According to DFT-HSE06, C13H15BrNO5Re (P-1) has a theoretical energy gap of 3.85 eV. According to DFT-HSE06, K2LiPSe4 (Fddd) has a theoretical energy gap of 2.45 eV.